First-principles data

1. a free-standing (001) film of 6 cation layers cut from polar orthorhombic (Pca21) Hf0.5Zr0.5O2, polar axis c, Hf and Zr in alternate planes, at -3% biaxial strain, bare, faces named by its polarization as cut: r²SCAN+rVV10 (remark: not checked against measurements; the film left that phase as it relaxed, and what it became depends on the search; the k-mesh can miss a band edge) ionisation energy (polarization's positive face) 7.80 eV, ionisation energy (polarization's negative face) 7.80 eV, electron affinity (polarization's positive face) 3.57 eV, electron affinity (polarization's negative face) 3.57 eV, computed band gap (counting any surface states) 4.23 eV
2. a-In–Ga–Zn–O with cation ratio In:Ga:Zn = 1:1:4, O atom (of a hydroxyl; neighbours Zn at 2.07 Å (which has 4 O), In at 2.22 Å (5 O); H at 0.998 Å; 1.0 Å from the defect) at interstitial H (charge +1; as a hydroxyl; nearest metals Zn at 2.5 Å, In at 2.6 Å, Ga at 2.7 Å, In at 2.8 Å and Zn at 2.9 Å): r²SCAN with half a core hole (remark: such values missed their lab check; a learned potential made the glass) shift of the onset of the O K-edge absorption (relative to the same atom without the defect) 1.35 eV, shift of the centroid of the O K-edge absorption (relative to the same atom without the defect) 1.04 eV
3. clean ZnO(10$\bar{1}$0) (wurtzite), reaction SiMe3(NMe2) → SiMe3* + NMe2* (dissociative adsorption), surface cell area 1.34 nm²: rev-vdW-DF2//r²SCAN+rVV10 (remark: not checked against measurements; a structure isn't fully relaxed; charge probably enters the slab's conduction band, so it's sensitive to the k-mesh and method) reaction energy (from the separated reactants to the product) -1.19 eV
4. gaseous Rh(NH2)(chd), name: amido(1,3-cyclohexadiene)rhodium: B2GP-PLYP-D3(BJ)//ωB97X-D3(BJ) (remark: not checked against measurements) vertical ionization energy 7.60 eV, adiabatic ionization energy 7.24 eV, adiabatic electron affinity 0.15 eV, anion vertical detachment energy 0.62 eV
5. interstitial O in a TiN(001)/m-HfO$_2$(010)/TiN(001) stack, at interface 1, 2.1 Å away from the last atomic plane of the electrode, 9.4×10¹³ cm⁻²: r2SCAN (remark: one site in one model; the defect moves or rebonds away from this site; includes another atom's leaving its site) number of Bader electrons that the electrode gains from the defect -0.88, length of the O atom's shortest bond, to Hf 2.01 Å, Bader charge of the O atom -1.33 e
6. Mo [Im$\bar{3}$m], free-standing 0.22 nm thick (110) film, number of atomic layers N = 1: PBEsol on rescaled r²SCAN geometries (remark: the relaxation wasn't fully converged; functionals differ widely on its moments) largest atomic magnetic moment 0.00 μB
7. InGaZnO$_4$ [P2/m], Zn on the In site (Zn$_{\mathrm{In}}$), Ga and Zn ordered in rows, charge +1, spin 1, on the In site with 6 O at a mean 2.19 Å, about Cs symmetry, nucleus: Zn with 4 O at 1.95 to 2.06 Å, 2.06 Å from the atom with the most spin, mean of 2 alike: PBEsol on HSE06 geometries quadrupole coupling eQVzz/h of ⁶⁷Zn 15.3 MHz, net spin on the atom (in its Voronoi cell) 0.040 electrons
8. reaction Ru(Cp)* + O* → Ru* + cyclo[CH(O)CHCHCHCH]* on Ru(10-15): rev-vdW-DF2 (remark: this method missed its lab check; the saddle is only one stage's, and another may be higher; the barrier may be far too high, as the path may not begin at the reactant's lowest pose; DFT didn't follow the whole path) activation barrier from the separately adsorbed reactants 2.37 eV
9. the reaction Cu(dmap)2* → Cu(CH3N(CH3)CH2CH(CH2)O)(dmap)* + H* on Al-terminated θ-CuAl2(001) precovered with 21.9 Cu per nm², 1.83 nm² cell, dmap: 1-dimethylamino-2-propoxide: RPBE//rev-vdW-DF2 (remark: the layer has a lower arrangement that the search missed; the barrier may be far too high, as the path may not begin at the reactant's lowest pose; the surface itself rearranges; the layer rearranges into a lower form than its reference; the layer is metastable) energy of the transition state relative to the gas-phase reactant 0.08 eV
10. Nb$_{12}$O$_{29}$ [C2/m]: rev-vdW-DF2 (remark: has imaginary modes; open d shells are described poorly without a U; only collinear orders in a small cell were searched) net magnetic moment per formula unit 0.85 μB, largest atomic moment 0.13 μB
11. a-SiO$_2$ (4.1 OH/nm²), reaction O-H* + Ru(dmpd)2 → O-Ru(dmpd)* + Hdmpd (Ru(dmpd)2 = bis(2,4-dimethylpentadienyl)ruthenium) at a full inhibitor layer of (dimethylamino)trimethylsilane (bound by SiMe3(NMe2) + H* → SiC3H9* + C2H7N; 2.8 per nm²), less one molecule per cell,, cell footprint 1.45 nm², gas pressure set to 10 Pa: transition-state theory on HSE06-D3(BJ)//r²SCAN+rVV10 (remark: not checked against measurements; one patch of a glass that a learned potential made; the slab has a lower form; with estimated vibrations) log10 of the net rate per site in s⁻¹, ignoring competing reactions (150 °C) -11.1, log10 of the net rate per site in s⁻¹, ignoring competing reactions (250 °C) -9.2, log10 of the net rate per site in s⁻¹, ignoring competing reactions (350 °C) -7.9
12. gas-phase dissociative ionization e⁻ + Si(CH2tBu)Cl3 → Si(CH2tBu)Cl2⁺ + Cl + 2 e⁻: ωB97M-V//ωB97X-D3(BJ) (remark: not checked against measurements) thermochemical threshold energy at 0 K 11.56 eV